DFT results

Ga-Zn-O in the amorphous phase (Ga:Zn at. ratio 1:5), Zn atom (neighbours O at 1.96, 1.96 and 2.05 Å; H at 1.68 Å; nearest metal Zn at 2.61 Å; 1.68 Å from the defect) at an O vacancy holding one H (charge -1; as H on metal; the missing O was bonded to 4 Zn; nearest metals Zn at 1.6 Å, Zn at 1.7 Å, Zn at 1.7 Å, Zn at 2.2 Å and Zn at 3.5 Å) by HSE06 on r²SCAN geometries (remark: such values missed their lab check; a learned potential made the glass; metals trap two of the electrons, and in HSE06 such forms are almost never as stable as charge +1) => ⁶⁷Zn quadrupole coupling constant (C_Q) -22.0 MHz, electric-field-gradient (EFG) asymmetry η 0.77
In-Zn-O in the amorphous phase (In:Zn at. ratio 1:2), Zn atom (bonded to 4 O; 2.65 Å from the defect) at interstitial H (charge -1; as a hydroxyl; nearest metals Zn at 2.7 Å, In at 2.7 Å, Zn at 2.8 Å, Zn at 3.1 Å and Zn at 3.1 Å) by HSE06 on r²SCAN geometries (remark: such values missed their lab check; a learned potential made the glass; it may ionize in a larger cell; metals trap two of the electrons, and in HSE06 such forms are almost never as stable as charge +1; includes a lasting rearrangement of the glass; the sign means little, as η is near 1) => ⁶⁷Zn quadrupole coupling constant (C_Q) 22.6 MHz
amorphous Ga-Zn oxide (Ga:Zn = 1:2), Zn atom (bonded to 4 O; 3.71 Å from the defect) at an O vacancy holding one H (charge -1; as H on metal; the missing O was bonded to 1 Ga and 3 Zn; nearest metals Zn at 1.7 Å, Ga at 1.9 Å, Zn at 1.9 Å, Zn at 2.0 Å and Zn at 3.5 Å) by r2SCAN (remark: such values missed their lab check; a learned potential made the glass; it may ionize in a larger cell; metals trap two of the electrons, and in HSE06 such forms are almost never as stable as charge +1) => ⁶⁷Zn quadrupole coupling constant (C_Q) 19.0 MHz, electric-field-gradient (EFG) asymmetry η 0.60
In-Zn-O in the amorphous phase (In:Zn at. ratio 1:5), Zn atom (bonded to 4 O; 3.08 Å from the defect) at interstitial H (charge -1; as H on metal; nearest metals Zn at 1.7 Å, Zn at 1.7 Å, Zn at 1.9 Å, Zn at 3.1 Å and Zn at 3.2 Å) by LAK on r²SCAN geometries (remark: such values missed their lab check; a learned potential made the glass; usually not the lowest form at this charge; the sign means little, as η is near 1) => ⁶⁷Zn quadrupole coupling constant (C_Q) 13.9 MHz
Ga-Zn-O in the amorphous phase (Ga:Zn at. ratio 1:1), Zn atom (bonded to 4 O; 3.91 Å from the defect) at interstitial H (charge -1; as H on metal; nearest metals Zn at 1.6 Å, Zn at 1.6 Å, Ga at 2.7 Å, Ga at 3.0 Å and Ga at 3.4 Å) by r2SCAN (remark: such values missed their lab check; a learned potential made the glass; usually not the lowest form at this charge; includes a lasting rearrangement of the glass) => ⁶⁷Zn quadrupole coupling constant (C_Q) 12.5 MHz, electric-field-gradient (EFG) asymmetry η 0.12